* NiIr₄W₅ (110) surface [P4/mmm], 7.7 Å thick film: HSE06 calculated band gap 0.00 eV
* AlZnAgSc [F4̄3m]: HSE06 calculated band gap 0.00 eV
* GaAl2P2Sb [I-4m2]: HSE06 calculated band gap 1.65 eV
* SrAsH (110) surface [P2₁/m], 12.6 Å thick film: HISS calculated band gap 1.78 eV
* Al₂GaPAs₂ (001) surface [Immm], 11.3 Å thick film: LDA calculated band gap 0.00 eV
* CoTeI [Pmmn], sheet, 2 layers: r2SCAN+rVV10 calculated band gap 0.00 eV
* BaIrPtGa2 [P4/nmm], (100) surface, 8.7 Å film: HSE06 calculated band gap 0.00 eV
* Ru3Ag2Cu2 [P-1]: HSEsol calculated band gap 0.00 eV
* CrAsSe [P213]: r2SCAN calculated band gap 1.14 eV
* HfBi₂Cu₂O₄Se₂ [I4/mmm]: MS1 calculated band gap 0.53 eV
* MgYPd2 [P4/mmm]: LDA calculated band gap 0.00 eV
* CuNb₂, (101)-oriented slab, roughly 8 Å in thickness, outermost Cu sites occupied by Li: HSE06 calculated band gap 0.00 eV
* ordered LaP₀.₂As₀.₈ (100) surface [Immm], 6.5 Å thick film: HSE03+SOC calculated band gap 0.00 eV
* Tl₂FrCl₃ (100) surface [I4/mmm], 7.0 Å thick film: N12-SX calculated band gap 3.74 eV
* AlGa₄N₂P₃ [R3m]: HSE06 calculated band gap 0.00 eV
* Ga₃AuLa₃Ge₂ [P6̄2m]: r2SCAN calculated band gap 0.00 eV
* HfZr4N [P-1], (110) surface, 7.4 Å film: HSE06 calculated band gap 0.00 eV
* Cu7GaAl4 [P-1], (001) surface, 12.6 Å film: HISS calculated band gap 0.00 eV
* Co₂CuSrF₈ (010) surface [Cmmm], 10.8 Å thick film: PBEsol+DMFT calculated band gap 5.54 eV
* B₃N₂P [I4̄m2]: HSE06 calculated band gap 2.24 eV
* AlInV2O8 [C2/m]: HSE06 calculated band gap 4.68 eV
* PtSn2Nb2S10 [Cm], sheet, 2 layers: HSE06+D3(BJ) calculated band gap 0.37 eV
* ordered Hg₀.₅Zn₀.₅Se (010) surface [Cm], 4.1 Å thick film: r2SCAN calculated band gap 1.92 eV
* Al₂Sr₃Si₂ (010) surface [Immm], 7.1 Å thick film: r2SCAN calculated band gap 0.00 eV